Formula & Symmetry & System & Method & Mean atomic volume [Å^3/atom] \\
\hline
orthorhombic Ni4ScB2 & Cmmm & - & r²SCAN & 10.2 \\
SrIr & Pnma & no spin & r²SCAN & 27.8 \\